DFT results

| formula | case | functional | solute-to-nearest-Rh distance for the Al solute [Å] | Bader charge of the Al solute [e] | Voronoi volume V$_V$ of solute Al [Å³] |
|---|---|---|---|---|---|
| Al solute atom at the [001] symmetric tilt Σ5 (210) grain boundary in face-centred cubic Rh | most stable site, one solute atom per 0.81 nm² | r2SCAN | 2.36 | 2.07 | 14.1 |